Sn<sub>3</sub>SiO<sub>8</sub> (P3)
functional: DFT-r2SCAN
remark: doubtful: the cell and its end members may not have kept one structure
E<sub>mix</sub> (ref. SiO<sub>2</sub> and SnO<sub>2</sub>, both P6322): 10.33 meV per atom